Calculated properties

* TaAs (tantalum arsenide) (P6₃/mmc, no. 194): r²SCAN longitudinal speed of sound in a polycrystal 5.115 km/s, transverse speed of sound in a polycrystal 2.917 km/s, elastic Debye temperature 372.8 K